Computed values

crystal  system  theory  remark  shortest W-W distance within the cluster [Å]  shortest distance to a surface O atom [Å]  net Bader charge on the cluster [e]  net Hirshfeld spin moment on the cluster [μB]  adhesion energy against the free cluster frozen in this shape (positive if bound) [eV]
W_5 on TiN(111):O, with O in all sites of the next N layer  most stable isomer not lying flat on the surface  r2SCAN+rVV10  an idealized termination  2.34  2.02  2.15  1.0  6.51